First-principles data

compound & space group & system & functional & remark & result & experimental value \\
\hline
monoclinic Rb2SnMg2Te4 & C2/m, No. 12 & - & PET-OMat-S (machine-learned potential) & - & shear modulus (VRH average) 10.03 GPa; VRH-averaged elastic modulus E 25.42 GPa; Voigt-Reuss-Hill Poisson ratio ν_VRH 0.267; longitudinal sound speed in the polycrystalline material 2.745 km s⁻¹; polycrystalline shear wave velocity 1.548 km s⁻¹; Debye characteristic temperature from elastic data 153.3 K & - \\
IrPb2 & Fm-3m & - & DFT (LDA) & - & D(E) averaged from about 0.4 eV below to about 0.4 eV above EF 0.461 states/eV per atom; highest Gamma-point phonon wavenumber of the calculated cell 141.2 cm^-1 & - \\
triclinic BeCdGeS3O & P1, No. 1 & - & r²SCAN+D3(BJ) & doubtful: it includes the strain energy of another functional's geometry & alloy formation enthalpy from the I-4 parent compounds BeCdGeO4 and BeCdGeS4 40.00 meV atom⁻¹ & - \\
cubic ZrRu2Sn & Fm-3m, No. 225 & +1% biaxial strain parallel to (001) & DFT-PBEsol & - & D(E) averaged from about 0.2 eV below to about 0.2 eV above EF 0.106 states/eV per atom; elastic strain energy 3.923 meV atom⁻¹; ⟨σ∥⟩ (tension positive) 3.806 GPa & - \\
orthorhombic Bi2WO6 & Aea2, No. 41 & -2.25% uniaxial deformation along [010] & DFT-PBEsol & - & minimum optical phonon frequency ω_min at the Γ point (imaginary modes negative) -40.26 cm^-1; ⟨ε∞⟩ 6.389; isotropically averaged refractive index n(λ → ∞) 2.528 & - \\
tetragonal Mn2P & P4/nmm, No. 129 & - & MS-B86bl & not the ground state & D(E) averaged from about 0.2 eV below to about 0.2 eV above EF 0.378 states/eV per atom; spin polarisation of the electronic states near the Fermi level -30.00 %; maximum local spin moment 3.110 μ_B & Mn2P (hexagonal, P-62m): ordered moment 0.02 μB (for Mn, 4.2 K, Mn I site) \\
hexagonal ScGaCO & P63mc, No. 186 & - & DFT-PBEsol & without LO-TO splitting & highest Γ-point phonon frequency 669 cm^-1 & - \\
monoclinic HfVSi2O7 & C2, No. 5 & - & rSCAN & doubtful: it includes the strain energy of another functional's geometry & formation energy -3.1 eV per atom & - \\
tetragonal MnPd2Pt & P4/mmm, No. 123 & - & revTPSS & - & magnetic moment per atom 1.1 μ_B/atom & - \\
WGe2 & I4/mmm & +0.75% uniaxial strain along [100] & r²SCAN+SOC & - & D(E) averaged from about 0.2 eV below to about 0.2 eV above EF 0.212 states/eV per atom; average Fermi velocity 4.460 10⁵ m/s; elastic strain energy 0.758 meV atom⁻¹; σ (uniaxial, tension positive) 2.196 GPa & - \\
α-Ti & P63/mmc & +1% uniaxial strain along [0001] & DFT-PBEsol & - & ρ0λ within the basal plane 12.80 10⁻¹⁶ Ω m²; ρλ along the c-axis 9.647 10⁻¹⁶ Ω m²; elastic strain energy 0.749 meV atom⁻¹; σ (uniaxial, tension positive) 1.338 GPa & - \\
monoclinic Ba4RhAsBrCl & P2/m, No. 10 & - & r²SCAN+D3(BJ) & doubtful & directionally averaged hole effective mass (harmonic mean) 1.210 m₀ & - \\